Simulation summary

* Co3GaAl2(110) slab (P4/mmm), 6.0 Å thick: HSE06 hybrid DFT calculated electronic band gap 0.0 eV
* ScPd2Ni (P4/mmm), copper substitutional on nickel (Cu_Ni), 12.5% Cu-doped: MGGAC (remark: doubtful) net spin magnetic moment per cell 2.249 Bohr magnetons